Simulation summary

1. MIM structure with a monoclinic HfO2(010) dielectric and TiN(001) electrodes, H on O's site (1.8 Å into the monoclinic HfO2(010) from the electrode's outer plane; nearest its centre are H at 0.0 Å, Ti at 1.9 Å and Hf at 1.9 Å) in a stack: PBEsol on r2SCAN geometries (remark: atoms' shifts narrowly missed their lab check; one small model of the interface; the stack has a lower, rebuilt form) initial-state Ti 2p binding-energy shift caused by the defect (one atom 1.9 Å from the defect's centre) -0.39 eV, initial-state Hf 4f binding-energy shift caused by the defect (one atom 1.9 Å from the defect's centre) 0.68 eV, initial-state Hf 4f binding-energy shift caused by the defect (one atom 2.0 Å from the defect's centre) 0.51 eV, initial-state O 1s binding-energy shift caused by the defect (one atom 2.3 Å from the defect's centre) 1.08 eV, initial-state O 1s binding-energy shift caused by the defect (one atom 2.5 Å from the defect's centre, the lower in value of 2 sorts there) 0.07 eV, initial-state O 1s binding-energy shift caused by the defect (one atom 2.5 Å from the defect's centre, the higher in value of 2 sorts there) 0.27 eV